Task: estimate the r2SCAN+rVV10 result for MoF6 adsorbed on TiN(111), with a full layer of O in the places of the next N (coverage 1.08 per nm², intact) (remark: an idealized termination; a bond of the surface opens).
Answer: minimum Mo-Ti distance between adsorbate Mo and surface Ti 2.52 Å, minimum F-Ti distance between adsorbate F and surface Ti 2.03 Å and largest Mo-F bond length change upon adsorption 0.197 Å